Q: What does r2SCAN+rVV10 give for BiSnLa4Te2 (P2/m, no. 10)?
A: The interband ε_2 averaged over 800–2500 nm is 4.6.

Task: estimate the r²SCAN result for Ir2SrB2 (Fddd, no. 70).
Answer: interband ε_2 averaged over 800–2500 nm 22

Q: What does r²SCAN give for Cu2Si (Immm)?
A: The interband ε_2 averaged over 800–2500 nm is 48.

Q: What does r2SCAN+rVV10 give for HgAsP (P-1, no. 2)?
A: The interband ε_2 averaged over 800–2500 nm is 16.

Task: estimate the r²SCAN result for Zn11Hf3 (Immm, no. 71).
Answer: interband ε_2 averaged over 800–2500 nm 40

Task: estimate the r²SCAN result for Co2Ir (Cmcm).
Answer: interband ε_2 averaged over 800–2500 nm 45

Task: estimate the r²SCAN result for AuPd5As (P4/mmm, no. 123).
Answer: interband ε_2 averaged over 800–2500 nm 48

Q: What does r²SCAN give for MgCu5Au6 (Immm)?
A: The interband ε_2 averaged over 800–2500 nm is 12.

Task: estimate the r²SCAN result for ZnCuLaSi2 (I-4m2, no. 119).
Answer: interband ε_2 averaged over 800–2500 nm 26

Task: estimate the r²SCAN result for Cu2Ni4La3 (C2/m, no. 12).
Answer: interband ε_2 averaged over 800–2500 nm 41

Task: estimate the r²SCAN result for Pt2GeSi (P21/m).
Answer: interband ε_2 averaged over 800–2500 nm 20

Q: What does r²SCAN give for ScRh6SiAs3 (P-6m2)?
A: The interband ε_2 averaged over 800–2500 nm is 28.